First-principles data

Within PBEsol, PtFe4Ni3 (space group C2) is found to have a shortest bond length from Pt to its first coordination sphere of 2.534 angstrom and a maximum first-shell bond length around platinum of 2.589 angstrom. Te2PtS6 (space group C2/m) was studied in HSE06+D3, where its shortest bond length from Pt to its first coordination sphere equals 2.350 angstrom and its maximum first-shell bond length around platinum equals 2.372 angstrom. Within r2SCAN, Pt2CoNiAl6 (space group Pm) is found to have a shortest bond length from Pt to its first coordination sphere of 2.452 angstrom and a maximum first-shell bond length around platinum of 2.907 angstrom. Within r2SCAN, Pt2Ni3B2 (space group C2/m) is found to have a shortest bond length from Pt to its first coordination sphere of 2.219 angstrom and a maximum first-shell bond length around platinum of 2.219 angstrom. Within HSE06+D3, Hf3PtS2Se6 (space group P2/m) is found to have a shortest bond length from Pt to its first coordination sphere of 2.414 angstrom and a maximum first-shell bond length around platinum of 2.555 angstrom. TaPtS4 (space group P2/m) was studied in r2SCAN+D3(BJ), where its shortest bond length from Pt to its first coordination sphere equals 2.419 angstrom and its maximum first-shell bond length around platinum equals 2.422 angstrom.